DFT results

According to r2SCAN meta-GGA, a dilute solid solution of rhodium in Ta2YN4 [Cmcm] has a solution enthalpy ΔH_sol of rhodium of 1.99 eV, a dissolution energy of rhodium at saturation of 2.20 eV and a V(cell with one Rh solute) − V(pristine cell) of -0.6 Å3.
According to r2SCAN meta-GGA, a dilute solid solution of rhodium in Co8Mn3Si5 [Pm-3m] has a solution enthalpy ΔH_sol of rhodium of -0.83 eV, a dissolution energy of rhodium at saturation of 0.48 eV and a V(cell with one Rh solute) − V(pristine cell) of 5.4 Å3.
According to r2SCAN meta-GGA, a dilute solid solution of rhodium in Co5Fe2 [C2/m] has a solution enthalpy ΔH_sol of rhodium of 0.08 eV, a dissolution energy of rhodium at saturation of 0.15 eV and a V(cell with one Rh solute) − V(pristine cell) of 3.5 Å3.
According to r2SCAN meta-GGA, a dilute solid solution of rhodium in WNbTa [Fmm2] has a solution enthalpy ΔH_sol of rhodium of -1.09 eV, a dissolution energy of rhodium at saturation of 0.37 eV and a V(cell with one Rh solute) − V(pristine cell) of -4.7 Å3.
According to r2SCAN meta-GGA, a dilute solid solution of rhodium in ordered TiGe0.5Si1.5 [C2221] has a solution enthalpy ΔH_sol of rhodium of -0.80 eV, a dissolution energy of rhodium at saturation of 0.86 eV and a V(cell with one Rh solute) − V(pristine cell) of -3.7 Å3.
According to r2SCAN meta-GGA, a dilute solid solution of rhodium in Zr6ScN8 [Fm-3m] has a solution enthalpy ΔH_sol of rhodium of 0.93 eV, a dissolution energy of rhodium at saturation of 1.33 eV and a V(cell with one Rh solute) − V(pristine cell) of -3.2 Å3.
According to r2SCAN meta-GGA, a dilute solid solution of rhodium in CrW8 [I4/mmm] has a solution enthalpy ΔH_sol of rhodium of 0.55 eV, a dissolution energy of rhodium at saturation of 0.95 eV and a V(cell with one Rh solute) − V(pristine cell) of 2.5 Å3.
At the r2SCAN meta-GGA level, a dilute solid solution of rhodium in AlTa3C [Cmcm] shows a solution enthalpy ΔH_sol of rhodium of -0.37 eV, a dissolution energy of rhodium at saturation of 1.94 eV and a V(cell with one Rh solute) − V(pristine cell) of 0.1 Å3.